BeZn4S4Se (space group No. 44); DFT-r2SCAN; softest optical mode frequency at q = 0 (negative if unstable) 63.60 1/cm; directionally averaged lattice thermal conductivity κ_L at 300 K 14.17 W m⁻¹ K⁻¹; mean κ_lat of the monoisotopic crystal at T = 300 K 14.76 W m⁻¹ K⁻¹
SrCO3 (space group R3m), +2% uniaxial strain along [1-100], other dimensions held; PBEsol+D3(BJ); softest optical mode frequency at q = 0 (negative if unstable) 168.1 1/cm